{"formula": "tetragonal NbSiBi", "sg": "P4/nmm, #129", "xc": "HSE", "DOS within ~0.2 eV of EF [states/eV per atom]": 0.182, "modulus of rigidity (Hill average) [GPa]": 94.78, "VRH Young's modulus [GPa]": 228.4, "elastic stiffness coefficient c11 [GPa]": 240.8, "elastic stiffness coefficient c12 [GPa]": 84.77, "elastic stiffness coefficient c13 [GPa]": 77.08}
{"formula": "TaAu", "sg": "P4/mmm", "case": "on the lattice of TaPt", "xc": "GGA-PBEsol", "DOS within ~0.2 eV of EF [states/eV per atom]": 0.693, "mean Fermi speed [10⁵ m/s]": 6.258}
{"formula": "tetragonal HfRuN", "sg": "P4/nmm, #129", "xc": "LAK", "DOS within ~0.2 eV of EF [states/eV per atom]": 0.533}
{"formula": "rhombohedral Ag5Pd", "sg": "R32, #155", "xc": "GGA-PBEsol", "DOS within ~0.2 eV of EF [states/eV per atom]": 0.287}
{"formula": "trigonal In2Ga2NSb3", "sg": "P3m1, #156", "case": "+2.4% shear strain between [11-20] and [0001]", "xc": "r²SCAN", "DOS within ~0.2 eV of EF [states/eV per atom]": 0.143, "ΔE vs. the undeformed cell [meV atom⁻¹]": 1.118, "σ_shear [GPa]": 0.561}
{"formula": "SrCuSi", "sg": "P-6m2", "xc": "OFR2", "DOS within ~0.2 eV of EF [states/eV per atom]": 0.556, "mean Fermi speed [10⁵ m/s]": 5.176}
{"formula": "rhombohedral CdAg", "sg": "R-3m, #166", "xc": "r²SCAN", "DOS within ~0.2 eV of EF [states/eV per atom]": 0.271, "directionally averaged bare plasma frequency [eV]": 9.013, "ħω_p,ab [eV]": 9.028, "c-axis Drude plasma frequency [eV]": 8.983, "ρ0λ averaged over transport directions [10⁻¹⁶ Ω m²]": 9.205, "in-plane ρλ product [10⁻¹⁶ Ω m²]": 9.055}
{"formula": "InSc2Hf", "sg": "P4/mmm", "xc": "r²SCAN+SOC", "DOS within ~0.2 eV of EF [states/eV per atom]": 0.898, "mean Fermi speed [10⁵ m/s]": 3.389}
{"formula": "tetragonal BaMnGa2Ge", "sg": "P4/mmm, #123", "xc": "GGA-PBEsol", "DOS within ~0.2 eV of EF [states/eV per atom]": 0.403, "modulus of rigidity (Hill average) [GPa]": 56.15, "VRH Young's modulus [GPa]": 137.5, "elastic stiffness coefficient c11 [GPa]": 207.6, "elastic stiffness coefficient c12 [GPa]": 18.95, "elastic stiffness coefficient c13 [GPa]": 18.01}
{"formula": "trigonal Mn7Al2", "sg": "P-3m1, #164", "xc": "DFT-LDA", "DOS within ~0.2 eV of EF [states/eV per atom]": 1.079, "near-EF spin polarization [%]": 57.94, "highest spin moment of any atom [Bohr magnetons]": 1.697}
{"formula": "rhombohedral MnMoF6", "sg": "R-3, #148", "xc": "WC", "DOS within ~0.2 eV of EF [states/eV per atom]": 0.789, "near-EF spin polarization [%]": 100, "highest spin moment of any atom [Bohr magnetons]": 4.330}
{"formula": "trigonal Hf2TaSe2Te4", "sg": "P3m1, #156", "xc": "r²SCAN+rVV10", "DOS within ~0.2 eV of EF [states/eV per atom]": 0.372}
{"formula": "AlB2-type TiB2", "sg": "P6/mmm, #191", "case": "+2.4% biaxial strain in the (10-10) plane", "xc": "HSE", "DOS within ~0.2 eV of EF [states/eV per atom]": 0.106, "ΔE vs. the undeformed cell [meV atom⁻¹]": 19.45, "mean in-plane normal stress in the tension-positive convention [GPa]": 14.79}
{"formula": "tetragonal Sr2Fe2OS2Cl2", "sg": "I4/mmm, #139", "case": "+2% uniaxial strain along [001]", "xc": "r²SCAN", "DOS within ~0.2 eV of EF [states/eV per atom]": 0.310, "near-EF spin polarization [%]": -99.96, "highest spin moment of any atom [Bohr magnetons]": 3.503, "ΔE vs. the undeformed cell [meV atom⁻¹]": 2.025, "applied uniaxial stress (σ > 0 for tension) [GPa]": 1.648}
{"formula": "Rh2PdZn3", "sg": "P4/mmm", "case": "+1% biaxial strain in the (100) plane, other dimensions held", "xc": "GGA-PBEsol", "DOS within ~0.2 eV of EF [states/eV per atom]": 0.431, "ΔE vs. the undeformed cell [meV atom⁻¹]": 3.279, "mean in-plane normal stress in the tension-positive convention [GPa]": 3.834}
{"formula": "tetragonal SrAgGe3", "sg": "I4mm, #107", "xc": "HSE", "DOS within ~0.2 eV of EF [states/eV per atom]": 0.215}
{"formula": "tetragonal La2RhSe", "sg": "P4/mmm, #123", "xc": "GGA-PBEsol", "DOS within ~0.2 eV of EF [states/eV per atom]": 0.787, "mean Fermi speed [10⁵ m/s]": 4.006, "modulus of rigidity (Hill average) [GPa]": 26.99, "VRH Young's modulus [GPa]": 72.19, "elastic stiffness coefficient c11 [GPa]": 97.13, "elastic stiffness coefficient c12 [GPa]": 74.04}
{"formula": "monoclinic Ta2MoCN2", "sg": "Pm, #6", "xc": "vdW-DF3-opt1", "DOS within ~0.2 eV of EF [states/eV per atom]": 0.185}
{"formula": "cubic W3Ir", "sg": "Pm-3n, #223", "xc": "GGA-PBEsol", "DOS within ~0.2 eV of EF [states/eV per atom]": 0.945, "modulus of rigidity (Hill average) [GPa]": 143.4, "VRH Young's modulus [GPa]": 377.2, "elastic stiffness coefficient c11 [GPa]": 650.5, "elastic stiffness coefficient c12 [GPa]": 185.2, "elastic stiffness coefficient c44 [GPa]": 102.6}
{"formula": "tetragonal TiWRu4Al2", "sg": "P4/mmm, #123", "xc": "LAK", "DOS within ~0.2 eV of EF [states/eV per atom]": 0.053}
{"formula": "cubic VWTaRu", "sg": "F-43m, #216", "xc": "DFT-LDA", "DOS within ~0.2 eV of EF [states/eV per atom]": 0.762, "modulus of rigidity (Hill average) [GPa]": 116.4, "VRH Young's modulus [GPa]": 306.8, "elastic stiffness coefficient c11 [GPa]": 464.3, "elastic stiffness coefficient c12 [GPa]": 189.4, "elastic stiffness coefficient c44 [GPa]": 104.2}
{"formula": "Cu2SnTe3", "sg": "Imm2", "case": "-1.6% biaxial strain in the (001) plane", "xc": "r²SCAN-L", "DOS within ~0.2 eV of EF [states/eV per atom]": 0.109}
{"formula": "Mn2IrIn", "sg": "F-43m", "xc": "GGA-PBEsol", "remark": "not the ground state", "DOS within ~0.2 eV of EF [states/eV per atom]": 1.001, "mean Fermi speed [10⁵ m/s]": 2.206, "near-EF spin polarization [%]": -52.34, "elastic stiffness coefficient c11 [GPa]": 126.1, "elastic stiffness coefficient c12 [GPa]": 145.8, "elastic stiffness coefficient c44 [GPa]": 97.75}
{"formula": "LaCuP", "sg": "I41md", "xc": "GGA-PBEsol", "DOS within ~0.2 eV of EF [states/eV per atom]": 0.648, "modulus of rigidity (Hill average) [GPa]": 66.89, "VRH Young's modulus [GPa]": 165.4, "elastic stiffness coefficient c11 [GPa]": 174.3, "elastic stiffness coefficient c12 [GPa]": 69.47, "elastic stiffness coefficient c13 [GPa]": 61.09}
{"formula": "tetragonal Li4In3Ga", "sg": "P4/mmm, #123", "xc": "r²SCAN", "remark": "doubtful", "DOS within ~0.2 eV of EF [states/eV per atom]": 0.265}
{"formula": "tetragonal Al4AsO3", "sg": "I4/mmm, #139", "xc": "GGA-PBEsol", "DOS within ~0.2 eV of EF [states/eV per atom]": 0.359}
{"formula": "InGa3P2Sb2", "sg": "Pm", "case": "-4.5% uniaxial strain along [100]", "xc": "r²SCAN-L", "DOS within ~0.2 eV of EF [states/eV per atom]": 0.043}
{"formula": "hexagonal MgTi4AlC2", "sg": "P-6m2, #187", "case": "on the lattice of MgV4AlC2", "xc": "HSE", "DOS within ~0.2 eV of EF [states/eV per atom]": 0.354}
{"formula": "tetragonal CaIr2SiGe", "sg": "I4mm, #107", "case": "+2% biaxial strain in the (100) plane, other dimensions held", "xc": "MS1", "DOS within ~0.2 eV of EF [states/eV per atom]": 0.261, "ΔE vs. the undeformed cell [meV atom⁻¹]": 12.68, "mean in-plane normal stress in the tension-positive convention [GPa]": 5.750}
{"formula": "orthorhombic Sc2Ni2Ge", "sg": "Immm, #71", "case": "+3% biaxial strain in the (010) plane", "xc": "AM05", "DOS within ~0.2 eV of EF [states/eV per atom]": 0.762}
{"formula": "hcp Ru", "sg": "P63/mmc, #194", "case": "+1% uniaxial strain along [1-100]", "xc": "GGA-PBEsol", "DOS within ~0.2 eV of EF [states/eV per atom]": 0.788, "mean Fermi speed [10⁵ m/s]": 6.600, "ΔE vs. the undeformed cell [meV atom⁻¹]": 2.255, "applied uniaxial stress (σ > 0 for tension) [GPa]": 5.260}
{"formula": "cubic Y4NO3", "sg": "Pm-3m, #221", "xc": "WC", "DOS within ~0.2 eV of EF [states/eV per atom]": 0.286}